According to TM, Ca2Ir4ZnSi3 in P-4m2, No. 115 has a V/N of 16.7 Å³/atom.